Calculated properties

When a Zn atom (bonded to 4 O at 1.92 to 2.05 Å) in amorphous indium gallium zinc oxide with an atomic ratio of In:Ga:Zn = 1:1:2 (pristine structure from quench run 6) is calculated with LAK on r2SCAN geometries (remark: such values missed their lab check; a learned potential made the glass), the nuclear quadrupole coupling constant C_Q of ⁶⁷Zn is -21.7 MHz. We ran LAK on r2SCAN geometries on a Zn atom (bonded to 4 O; 3.95 Å from the defect) at an O vacancy (charge 0; the missing O was bonded to 2 Ga and 1 Zn; nearest metals Zn at 1.4 Å, Ga at 1.6 Å, Ga at 2.6 Å, Ga at 3.2 Å and Zn at 3.5 Å) in amorphous InGaZnO4 (cooled at 3 K/ps) (remark: such values missed their lab check; a learned potential made the glass) and found that its nuclear quadrupole coupling constant C_Q of ⁶⁷Zn is 38.7 MHz. We ran LAK on r2SCAN geometries on a Zn atom (bonded to 4 O; 2.33 Å from the defect) at interstitial H (charge -1; as a hydroxyl; nearest metals Zn at 2.3 Å, Zn at 2.5 Å, In at 2.7 Å, In at 2.9 Å and In at 2.9 Å) in In-Zn-O in the amorphous phase (In:Zn at. ratio 2:1) (remark: such values missed their lab check; a learned potential made the glass; it may ionize in a larger cell; metals trap two of the electrons, and in HSE06 such forms are almost never as stable as charge +1; includes a lasting rearrangement of the glass) and found that its nuclear quadrupole coupling constant C_Q of ⁶⁷Zn is 38.5 MHz. We ran DFT (r2SCAN) on a Zn atom (bonded to 5 O; to 4 O without the defect; 3.62 Å from the defect) at an O vacancy holding one H (charge -1; as H on metal; the missing O was bonded to 3 Ga and 1 Zn; nearest metals Ga at 2.0 Å, Ga at 2.2 Å, Ga at 2.4 Å, Zn at 2.4 Å and Ga at 3.0 Å) in amorphous indium gallium zinc oxide with an atomic ratio of In:Ga:Zn = 1:3:2 (remark: such values missed their lab check; a learned potential made the glass; it may ionize in a larger cell; metals trap two of the electrons, and in HSE06 such forms are almost never as stable as charge +1; includes a lasting rearrangement of the glass) and found that its nuclear quadrupole coupling constant C_Q of ⁶⁷Zn is -22.3 MHz and its EFG tensor asymmetry is 0.44. When a Zn atom (bonded to 3 O and 1 H; to 4 O without the defect; 1.89 Å from the defect) at an O vacancy holding one H (charge +1; as H on metal; the missing O was bonded to 2 In and 1 Zn; nearest metals Zn at 1.9 Å, In at 1.9 Å, In at 2.1 Å, Zn at 3.4 Å and Zn at 3.5 Å) in In-Zn-O in the amorphous phase (In:Zn at. ratio 1:1) is calculated with HSE06 on r2SCAN geometries (remark: such values missed their lab check; a learned potential made the glass), the nuclear quadrupole coupling constant C_Q of ⁶⁷Zn is 35.8 MHz. When a Zn atom (bonded to 4 O; 2.15 Å from the defect) at an O vacancy (charge +2; the missing O was bonded to 1 In, 1 Ga and 2 Zn; nearest metals Ga at 2.0 Å, Zn at 2.1 Å, Zn at 2.6 Å, In at 2.7 Å and Zn at 3.2 Å) in amorphous indium gallium zinc oxide with an atomic ratio of In:Ga:Zn = 1:1:4 is calculated with DFT (r2SCAN) (remark: such values missed their lab check; a learned potential made the glass; includes a lasting rearrangement of the glass), the nuclear quadrupole coupling constant C_Q of ⁶⁷Zn is 35.7 MHz and the EFG tensor asymmetry is 0.55. When a Zn atom (bonded to 4 O at 1.94 to 2.08 Å) in amorphous indium gallium zinc oxide with an atomic ratio of In:Ga:Zn = 4:2:3 (pristine structure from quench run 6) is calculated with r2SCAN with semicore states (remark: such values missed their lab check; a learned potential made the glass), the nuclear quadrupole coupling constant C_Q of ⁶⁷Zn is -21.7 MHz. When a Zn atom (bonded to 4 O; 3.00 Å from the defect) at interstitial H (charge -1; as H on metal; nearest metals Zn at 1.7 Å, Zn at 1.7 Å, In at 2.7 Å, In at 3.0 Å and Zn at 3.0 Å) in amorphous In-Zn oxide (In:Zn = 1:5) is calculated with HSE06 on r2SCAN geometries (remark: such values missed their lab check; a learned potential made the glass; usually not the lowest form at this charge), the nuclear quadrupole coupling constant C_Q of ⁶⁷Zn is 17.8 MHz. When a Zn atom (bonded to 4 O; to 5 O without the defect; 2.36 Å from the defect) at an O vacancy (charge +2; the missing O was bonded to 3 Ga and 1 Zn; nearest metals Ga at 1.9 Å, Zn at 2.4 Å, Ga at 2.4 Å, Ga at 2.5 Å and Ga at 3.2 Å) in amorphous Ga-Zn oxide (Ga:Zn = 5:1) is calculated with DFT (r2SCAN) (remark: such values missed their lab check; a learned potential made the glass), the nuclear quadrupole coupling constant C_Q of ⁶⁷Zn is -27.0 MHz and the EFG tensor asymmetry is 0.10. When a Zn atom (bonded to 5 O; 2.52 Å from the defect) at interstitial H (charge +1; as a hydroxyl; nearest metals Zn at 2.3 Å, Zn at 2.4 Å, Zn at 2.5 Å, Zn at 2.7 Å and Zn at 2.7 Å) in Ga-Zn-O in the amorphous phase (Ga:Zn at. ratio 1:5) is calculated with DFT (r2SCAN) (remark: such values missed their lab check; a learned potential made the glass; includes a lasting rearrangement of the glass; the sign means little, as η is near 1), the nuclear quadrupole coupling constant C_Q of ⁶⁷Zn is 7.6 MHz and the EFG tensor asymmetry is 0.91. When a Zn atom (bonded to 3 O at 1.84 to 1.90 Å) in Ga-Zn-O in the amorphous phase (Ga:Zn at. ratio 2:1) (pristine structure from quench run 2) is calculated with r2SCAN with semicore states (remark: such values missed their lab check; a learned potential made the glass), the nuclear quadrupole coupling constant C_Q of ⁶⁷Zn is 63.3 MHz. We ran HSE06 on r2SCAN geometries on a Zn atom (bonded to 5 O; to 4 O without the defect; 2.53 Å from the defect) at interstitial H (charge -1; as a hydroxyl; nearest metals Zn at 2.5 Å, Zn at 2.5 Å, Zn at 2.6 Å, Zn at 2.6 Å and In at 2.7 Å) in In-Zn-O in the amorphous phase (In:Zn at. ratio 1:2) (remark: such values missed their lab check; a learned potential made the glass; it may ionize in a larger cell; metals trap two of the electrons, and in HSE06 such forms are almost never as stable as charge +1) and found that its nuclear quadrupole coupling constant C_Q of ⁶⁷Zn is -12.8 MHz. We ran DFT (r2SCAN) on a Zn atom (bonded to 4 O; 3.18 Å from the defect) at an O vacancy (charge +2; the missing O was bonded to 3 In; nearest metals In at 2.4 Å, In at 2.6 Å, In at 2.9 Å, In at 2.9 Å and Zn at 3.2 Å) in amorphous In-Ga-Zn oxide (In:Ga:Zn = 10:1:1) (remark: such values missed their lab check; a learned potential made the glass) and found that its nuclear quadrupole coupling constant C_Q of ⁶⁷Zn is -21.0 MHz and its EFG tensor asymmetry is 0.89. We ran HSE06 on r2SCAN geometries on a Zn atom (bonded to 3 O; to 4 O without the defect; 1.57 Å from the defect) at an O vacancy holding one H (charge -1; as H on metal; the missing O was bonded to 1 Ga and 2 Zn; nearest metals Zn at 1.6 Å, Ga at 1.6 Å, Zn at 2.2 Å, Zn at 2.6 Å and In at 3.3 Å) in amorphous indium gallium zinc oxide with an atomic ratio of In:Ga:Zn = 2:1:1 (remark: such values missed their lab check; a learned potential made the glass; the structure isn't a minimum in HSE06; it may ionize in a larger cell; metals trap two of the electrons, and in HSE06 such forms are almost never as stable as charge +1) and found that its nuclear quadrupole coupling constant C_Q of ⁶⁷Zn is 30.8 MHz. When a Zn atom (bonded to 5 O; 3.75 Å from the defect) at an O vacancy holding one H (charge -1; as H on metal; the missing O was bonded to 1 In and 3 Zn; nearest metals In at 1.4 Å, Zn at 1.8 Å, Zn at 2.1 Å, Zn at 2.7 Å and Zn at 3.3 Å) in amorphous In-Zn oxide (In:Zn = 1:3) is calculated with HSE06 on r2SCAN geometries (remark: such values missed their lab check; a learned potential made the glass; it may ionize in a larger cell; metals trap two of the electrons, and in HSE06 such forms are almost never as stable as charge +1), the nuclear quadrupole coupling constant C_Q of ⁶⁷Zn is -12.9 MHz. When a Zn atom (bonded to 4 O; 3.54 Å from the defect) at an O vacancy holding one H (charge -1; as H on metal; the missing O was bonded to 2 In and 2 Zn; nearest metals Zn at 1.8 Å, In at 2.0 Å, Zn at 2.3 Å, In at 2.7 Å and In at 3.7 Å) in amorphous indium gallium zinc oxide with an atomic ratio of In:Ga:Zn = 5:1:6 is calculated with HSE06 on r2SCAN geometries (remark: such values missed their lab check; a learned potential made the glass; it may ionize in a larger cell; metals trap two of the electrons, and in HSE06 such forms are almost never as stable as charge +1), the nuclear quadrupole coupling constant C_Q of ⁶⁷Zn is 13.7 MHz. When a Zn atom (bonded to 3 O; to 4 O without the defect; 2.79 Å from the defect) at an O vacancy (charge +2; the missing O was bonded to 2 In and 2 Zn; nearest metals In at 2.2 Å, In at 2.3 Å, Zn at 2.4 Å, Zn at 2.8 Å and Zn at 3.0 Å) in amorphous indium gallium zinc oxide with an atomic ratio of In:Ga:Zn = 3:1:1 is calculated with DFT (r2SCAN) (remark: such values missed their lab check; a learned potential made the glass), the nuclear quadrupole coupling constant C_Q of ⁶⁷Zn is 49.7 MHz and the EFG tensor asymmetry is 0.48. We ran LAK on r2SCAN geometries on a Zn atom (bonded to 4 O; 2.92 Å from the defect) at an O vacancy (charge +2; the missing O was bonded to 1 In and 2 Zn; nearest metals In at 2.3 Å, Zn at 2.6 Å, Zn at 2.9 Å, Zn at 2.9 Å and Zn at 3.1 Å) in amorphous indium gallium zinc oxide with an atomic ratio of In:Ga:Zn = 1:3:6 (remark: such values missed their lab check; a learned potential made the glass) and found that its nuclear quadrupole coupling constant C_Q of ⁶⁷Zn is -21.2 MHz. We ran DFT (r2SCAN) on a Zn atom (with a share of the trapped electrons; neighbours O at 1.99, 2.00 and 2.06 Å; nearest metal Ga at 2.43 Å; 1.84 Å from the defect) at an O vacancy (charge 0; the missing O was bonded to 2 Ga and 1 Zn; nearest metals Ga at 1.4 Å, Zn at 1.8 Å, Ga at 2.1 Å, Ga at 3.3 Å and Zn at 3.3 Å) in Ga-Zn-O in the amorphous phase (Ga:Zn at. ratio 1:1) (remark: such values missed their lab check; a learned potential made the glass) and found that its nuclear quadrupole coupling constant C_Q of ⁶⁷Zn is -18.8 MHz and its EFG tensor asymmetry is 0.61. When a Zn atom (bonded to 5 O at 1.92 to 2.28 Å) in amorphous indium gallium zinc oxide with an atomic ratio of In:Ga:Zn = 4:1:1 (pristine structure from quench run 4) is calculated with r2SCAN with semicore states (remark: such values missed their lab check; a learned potential made the glass), the nuclear quadrupole coupling constant C_Q of ⁶⁷Zn is -26.3 MHz. When a Zn atom (bonded to 4 O at 1.96 to 2.05 Å) in amorphous indium gallium zinc oxide with an atomic ratio of In:Ga:Zn = 5:1:3 (pristine structure from quench run 4) is calculated with r2SCAN with semicore states (remark: such values missed their lab check; a learned potential made the glass), the nuclear quadrupole coupling constant C_Q of ⁶⁷Zn is -8.1 MHz. When a Zn atom (bonded to 5 O; 3.48 Å from the defect) at interstitial H (charge +1; as a hydroxyl; nearest metals Ga at 2.4 Å, Ga at 2.5 Å, Ga at 2.8 Å, Ga at 2.8 Å and In at 3.2 Å) in amorphous indium gallium zinc oxide with an atomic ratio of In:Ga:Zn = 2:3:1 is calculated with HSE06 on r2SCAN geometries (remark: such values missed their lab check; a learned potential made the glass), the nuclear quadrupole coupling constant C_Q of ⁶⁷Zn is 25.3 MHz.